According to PBEsol, the (100) surface of BaCoTe2O8 (C2/m) (8.5 Å film) has an E_vac − E_VBM of 5.46 eV.

At the HSE06 level, CuAgHfP2 (Cm) shows a theoretical E_gap of 0.00 eV.

At the PBEsol+SOC level, the rock-salt neptunium monoarsenide (001) surface (11.4 Å thick film) shows a specific surface energy of 1.06 J m⁻².

At the r²SCAN level, V2IrTe6 (C2/m) shows an a-axis lattice constant of 19.74 Å, a b-axis lattice constant of 4.030 Å, a c-axis length of 5.643 Å, a crystallographic density D_x of 7.841 g/cm³, a mean distance to the closest neighbouring atom of 2.690 Å and a conventional-cell β of 90.39 degrees.

According to vdW-DF3-opt1, a cadmium-on-yttrium substitution in SrYCuS3 (strontium yttrium copper sulfide) (No. 63) (sublattice concentration 1/6) (remark: doubtful: it includes the strain energy of another functional's geometry) has a ΔE_sub of 5.38 eV.

According to PBEsol, Sn4SbAs2 (I-42m) has a lowest zone-centre optic mode frequency (negative when imaginary) of 38.95 cm⁻¹.

According to HSE12s, a (110) slab of RhAg8 intermetallic (No. 139) (12.0 Å thick film) has a D(E) averaged from about 0.2 eV below to about 0.2 eV above E_F of 0.303 states/eV per atom.

At the WC level, a lead-on-aluminum substitution (site 2 of 3) in ordered Ga0.625Al0.375As (No. 160) (sublattice concentration 1/9) (remark: doubtful: it includes the strain energy of another functional's geometry) shows a ΔE_sub of 2.06 eV.

According to LDA, a neutral sulfur-site vacancy in a sheet of ordered GaTe0.5S0.5 (vs. pure elements, 32 atoms/cell) (remark: doubtful: it includes the strain energy of another functional's geometry) has an energy of formation of 2.98 eV.

At the r²SCAN+rVV10 level, the FeNaGe2O6 pyroxene (001) surface (10.5 Å thick film) (remark: not the ground state) shows a theoretical E_gap of 0.41 eV.

According to HSE06, a film with its surfaces parallel to the (101) planes of Mg4GaSn intermetallic (t_film ≈ 11 Å, surface ∥ parent {111}_cubic, outermost Mg → Al) has a work function Φ of 3.95 eV.

At the HSE06 level, Cd9Se3Te5S (No. 143) (distant dopant pair) shows a theoretical largest energy gap near the Fermi level of 1.170 eV, a theoretical energy of the lowest unoccupied state relative to the highest occupied state of 1.170 eV and an E_int of the pair (< 0 for attraction) of -0.031 eV.

According to SCAN+rVV10, a film with its surfaces parallel to the (010) planes of barium silicide (roughly 8 Å in thickness, outermost Ba sites occupied by La) has a D(E) averaged from about 0.2 eV below to about 0.2 eV above E_F of 0.323 states/eV per atom.

At the r²SCAN level, the ordered In0.25Al0.75As0.25Sb0.75 (010) surface (No. 8) (4.3 Å thick film) shows an E_vac − E_VBM of 5.42 eV.

At the LAK level, ordered Ge0.2Si0.8 (No. 141) shows a theoretical E_g^dir of 1.037 eV.

According to r²SCAN, a sodium-on-tin substitution in zeta′-SnAu5 (sublattice concentration 1/4) (remark: doubtful) has a ΔE_sub of -0.63 eV.

According to r²SCAN+D3(BJ)-ATM, an arsenic-on-selenium substitution in ordered CdSe0.5Te0.5 (No. 26) (sublattice concentration 1/8) (remark: doubtful) has a net spin magnetic moment per cell of 0.305 Bohr magnetons and a maximum local spin moment of 0.078 Bohr magnetons.

According to LDA, a (010) slab of TiNiAl6 intermetallic (No. 12) (7.8 Å thick film) has a work function Φ of 4.15 eV.

According to HSE06+D3(BJ), Sn3ZrS5Se3 (No. 156) has a theoretical largest energy gap near the Fermi level of 1.367 eV and a theoretical energy of the lowest unoccupied state relative to the highest occupied state of 1.367 eV.

At the HSE12s level, a two-dimensional (2D) nanosheet of LaBrI2 (No. 63) (2 ML) shows an E_vac − E_VBM of 6.95 eV.

At the r²SCAN level, the Ti2NAs (11-20) surface (No. 160) (9.4 Å thick film) shows a mean distance to the closest neighbouring atom of 2.143 Å, a vertical distance between the film's topmost and bottommost nuclei of 8.883 Å and a shortest interatomic distance of 1.936 Å.

At the PBEsol level, KHSe3 (No. 2) shows an a-axis lattice constant of 6.325 Å, a b-axis lattice constant of 6.420 Å, a c-axis length of 6.476 Å, a crystallographic density D_x of 3.611 g/cm³, a mean distance to the closest neighbouring atom of 2.227 Å and a shortest interatomic distance of 1.502 Å.

According to PBEsol, a bismuth-on-selenium substitution (site 1 of 3) in ordered W0.25Mo0.75Se1.5Te0.5 (No. 8) (sublattice concentration 1/12) (remark: doubtful: the moment doesn't fit the electron count, so bands are partly filled on this k-mesh) has a net spin magnetic moment per cell of 0.703 Bohr magnetons and a maximum local spin moment of 0.161 Bohr magnetons.

At the PBEsol level, Ta3NbC5 (tantalum niobium carbide) (No. 8) shows a ΔE_f of -0.13 eV atom⁻¹.

At the r²SCAN+rVV10 level, a (001) slab of V11Co intermetallic (No. 71) (12.3 Å thick film) shows a specific surface energy of 3.20 J m⁻².

According to r²SCAN+rVV10, N substituting for P in In3Al3PAs5 (P1) (1 in 4) has a ΔE_sub of 0.72 eV.

At the r²SCAN level, the (001) surface of YZr5In6 (Immm) (13.4 Å film) shows a work function Φ of 3.96 eV.

According to PBEsol, KPbBi (P63mc) (remark: doubtful: the gap is so narrow that the bands may be crossed or inverted) has a theoretical E_g^dir of 0.413 eV.

According to PBEsol, a (001) slab of BaPtAl2 intermetallic (No. 63) (3.7 Å thick film) has a D(E) averaged from about 0.2 eV below to about 0.2 eV above E_F of 0.866 states/eV per atom.

At the r²SCAN level, a (110) slab of Ir3Co4Pt intermetallic (No. 99) (5.6 Å thick film) shows a mean distance to the closest neighbouring atom of 2.502 Å, a vertical distance between the film's topmost and bottommost nuclei of 4.019 Å and a shortest interatomic distance of 2.359 Å.

According to PET-OMat-S (machine-learned potential), MgIn2As2 (magnesium indium arsenide) (No. 194) has an atomic volume of 25.6 Å3/atom.

According to LDA, Ga substituting for Sn (site 1 of 2) in NaLiSn2Br6 (R3) (1 in 6) has a theoretical largest energy gap near the Fermi level of 1.789 eV and a theoretical energy of the lowest unoccupied state relative to the highest occupied state of 0.139 eV.